Simulation summary

compound; system; method; remark; shortest bond from adsorbate Zr to surface Si [Å]; shortest bond from adsorbate Cl to surface Si [Å]; largest change in Zr-Cl bond length on adsorption [Å]
ZrCl4 on bare Si(111)-(2×2) featuring adatoms and rest atoms; associative (non-dissociative) adsorption at 0.65 nm⁻²; r²SCAN+rVV10; "partly dissociated, with a bond stretched by over 18%; at best metastable, as a reacted form is lower in r2SCAN+rVV10"; 2.75; 2.22; 0.467